Computed values

crystal & symmetry & theory & calculated Eg [eV] \\
\hline
SnMgP2 & I-42d, #122 & r²SCANh & 2.3 \\